FePt5Sb (P4/mmm) was studied in r²SCAN, where its Fe 3d contribution to N(E_F) in states per eV per Fe atom equals 0.68, its Pt 5d contribution to N(E_F) in states per eV per Pt atom equals 0.21, its Sb 5s contribution to N(E_F) in states per eV per Sb atom equals 0.024 and its Sb 5p contribution to N(E_F) in states per eV per Sb atom equals 0.11.
orthorhombic TlCuTeSe3 (Cmcm) was studied in r²SCAN+rVV10, where its Tl 6s contribution to N(E_F) in states per eV per Tl atom equals 0.079, its Tl 6p contribution to N(E_F) in states per eV per Tl atom equals 0.063, its Cu 3d contribution to N(E_F) in states per eV per Cu atom equals 0.42, its Te 5s contribution to N(E_F) in states per eV per Te atom equals 0.066, its Te 5p contribution to N(E_F) in states per eV per Te atom equals 0.19 and its Se 4p contribution to N(E_F) in states per eV per Se atom equals 0.34.
hexagonal Sc5Ru3 (P63/mcm) was studied in r²SCAN, where its Sc 3d contribution to N(E_F) in states per eV per Sc atom equals 0.49 and its Ru 4d contribution to N(E_F) in states per eV per Ru atom equals 0.57.
PdIn (Pm-3m) was studied in r²SCAN, where its Pd 4d contribution to N(E_F) in states per eV per Pd atom equals 0.20, its In 5s contribution to N(E_F) in states per eV per In atom equals 0.078 and its In 5p contribution to N(E_F) in states per eV per In atom equals 0.29.
Within r²SCAN, tetragonal Ir3ZnIn2 (P4/mmm) is found to have an Ir 5d contribution to N(E_F) in states per eV per Ir atom of 0.29, a Zn 3d contribution to N(E_F) in states per eV per Zn atom of 0.012, an In 5s contribution to N(E_F) in states per eV per In atom of 0.006 and an In 5p contribution to N(E_F) in states per eV per In atom of 0.072.
Within r²SCAN, tetragonal Sc4PtAg3 (P4/mmm) is found to have a Sc 3d contribution to N(E_F) in states per eV per Sc atom of 0.84, a Pt 5d contribution to N(E_F) in states per eV per Pt atom of 0.20 and an Ag 4d contribution to N(E_F) in states per eV per Ag atom of 0.071.
Y3GaC (Pm-3m) was studied in r²SCAN, where its Y 4d contribution to N(E_F) in states per eV per Y atom equals 0.10, its Ga 4s contribution to N(E_F) in states per eV per Ga atom equals 0.001, its Ga 4p contribution to N(E_F) in states per eV per Ga atom equals 0.037 and its C 2p contribution to N(E_F) in states per eV per C atom equals 0.009.
Within r²SCAN, tetragonal La2IrPdZn (P4/nmm) is found to have a La 5d contribution to N(E_F) in states per eV per La atom of 0.58, a La 4f contribution to N(E_F) in states per eV per La atom of 0.054, an Ir 5d contribution to N(E_F) in states per eV per Ir atom of 0.12, a Pd 4d contribution to N(E_F) in states per eV per Pd atom of 0.12 and a Zn 3d contribution to N(E_F) in states per eV per Zn atom of 0.005.
tetragonal ScRh4Sn3 (I4/mmm) was studied in r²SCAN, where its Sc 3d contribution to N(E_F) in states per eV per Sc atom equals 0.27, its Rh 4d contribution to N(E_F) in states per eV per Rh atom equals 0.63, its Sn 5s contribution to N(E_F) in states per eV per Sn atom equals 0.090 and its Sn 5p contribution to N(E_F) in states per eV per Sn atom equals 0.29.
cubic Pt3Bi2S2 (I213) was studied in r²SCAN, where its Pt 5d contribution to N(E_F) in states per eV per Pt atom equals 0.12, its Bi 6s contribution to N(E_F) in states per eV per Bi atom equals 0.022, its Bi 6p contribution to N(E_F) in states per eV per Bi atom equals 0.31 and its S 3p contribution to N(E_F) in states per eV per S atom equals 0.078.
Within r²SCAN, cubic MgGaAl (F-43m) is found to have a Ga 4s contribution to N(E_F) in states per eV per Ga atom of 0.030, a Ga 4p contribution to N(E_F) in states per eV per Ga atom of 0.19 and an Al 3p contribution to N(E_F) in states per eV per Al atom of 0.12.
Within r²SCAN, Cu4AuAl (C2/m) is found to have a Cu 3d contribution to N(E_F) in states per eV per Cu atom of 0.10, an Au 5d contribution to N(E_F) in states per eV per Au atom of 0.082 and an Al 3p contribution to N(E_F) in states per eV per Al atom of 0.46.